Simulation summary

crystal	space group	functional	bulk elastic modulus [GPa]
Ru4GeP	P4mm	PET-OMat-S (machine-learned potential)	225
ordered HgS0.25Te0.5Se0.25	Pmm2	MACE-MPA-0 (machine-learned potential)	38
Cs3Mn2CrF12	Amm2	PET-OMat-S (machine-learned potential)	27
GeSi9	R3m	PET-OMAD-S (machine-learned potential)	86
FePI	Pmn21	PBEsol+U	94
ordered ZnSe0.75Te0.25	Cm	DFT-LDA	66
ScZnGe	P-62m	PET-OMat-S (machine-learned potential)	85
Sc2YN3	Immm	DFT (PBE)	181